First-principles data

rVV10 gives a nanosheet of FI₂La [P6₃/mmc, No. 194] (4 layers thick) an E_vac − E_VBM of 6.49 eV.
HSE06 predicts that the (100) face of Cl₂Cs₂I₂Sn [I4/mmm, No. 139] (film 5.5 angstroms in thickness) has an E_vac − E_VBM of 5.59 eV.